{"formula": "HfZrSbAs", "sg": "P-3m1", "case": "neutral Hf-on-Sb antisite, 32-atom cell, from the pure elements", "xc": "r2SCAN+SOC", "remark": "doubtful: it includes the strain energy of another functional's geometry", "formation energy E_f [eV]": 5.04}